{"formula": "trigonal TaWMo2N4", "sg": "P-3m1", "case": "at a pressure of 3 GPa", "xc": "r²SCAN", "volume [Å3/atom]": 10.1}